formula; space group; system; method; shortest Au–N bond length, q = +1 [Å]; shortest Au–N bond length, q = -1 [Å]
ordered Ga0.125Al0.875N; #8; gold interstitial, ordered alloy; HSE06 hybrid DFT; 1.95; 2.12